Simulation summary

r²SCAN gives substitutional Ge on the Nb site in hexagonal niobium silicide NbSi$_2$ in P6$_2$22 a net Bader charge of germanium of -0.20 e, a magnetic moment on the Ge atom of 0 μB, a relaxation volume of 4.3 Å3, a nearest Ge–Si separation of 2.49 Å and a nearest Ge–Nb separation of 2.87 Å. r²SCAN gives Ge_i in amorphous La$_2$O$_3$ (in charge state +2, mean value across supercells) (remark: a learned potential made the glass; a saddle is unconfirmed) a Bader atomic charge of Ge at the TS of the hop of 1.23 e, a net spin moment at the migration saddle point of 0.0 μB, a shortest interatomic distance to Ge at the migration transition state of 1.81 Å and a deformation energy of the glass at the diffusion transition state of 6.23 eV. r2SCAN on r2SCAN+rVV10 geometries gives a surface Ge atom (bonded to H and 2 Ge, and to Zn of the adsorbate; 0.1 Å above the adsorbate-free surface's top heavy atom) beside reacted ZnMe2 (split into CH3Zn (on Ge) and CH3 (on Si)) on Si0.5Ge0.5(100)-(2×1), with one H on each dimer atom (coverage 0.82 per nm²) (remark: one random arrangement of the alloy; other products may be lower) a Ge Bader charge (ground state) of 0.16 e and a Bader charge on Ge in the core-hole state, including the charge of the hole of -0.08 e. r²SCAN predicts that a substitutional Si impurity adjacent to a substitutional Si impurity in α-Ge (at the experimental lattice parameters, charge state 0) has an average Bader charge of 6 Ge atoms 3.0 Å from the defect center of -0.09 e, an average Bader charge of 8 Ge atoms 4.2 Å from the defect center of 0.00 e and an average Bader charge of 2 Ge atoms 5.0 Å from the defect center of 0.00 e.